First-principles data

r2SCAN+rVV10 with HSE06 band edges predicts that a Si antisite on the Mg site (Si_Mg) in Ag2MgSiTe4 (I-42m) (in the growth that favours it most) (remark: further charges may be stable) has a formation energy with Fermi level in mid gap of 1.31 eV.
r2SCAN with HSE06 band edges predicts that an Al antisite on the In site (Al_In) in InAlN2 (I-42d) (in equilibrium with the phases into which the crystal would decompose) has a formation energy with Fermi level in mid gap of 0.35 eV.